Computed values

S7 Se1 Ta1 W3 (space group Pm), neutral selenium antisite on the sulfur site (site 2 of 7), 24-atom cell, μi = μi(pure element) by HSE06+D3(BJ) (remark: doubtful: it includes the strain energy of another functional's geometry) => formation energy 0.45 eV
Sr3Pd2Sn3 (space group C2/m), (010) surface, 11.7 Å film by HSE06 hybrid DFT => vacuum work function 3.64 eV